Simulation summary

* ZnTiN2 (P3m1): PET-OMAD-S (machine-learned potential) elastic constant C11 147.6 GPa, elastic constant C12 358.4 GPa, elastic constant C13 112.8 GPa, elastic constant C33 414.0 GPa, elastic constant C44 27.52 GPa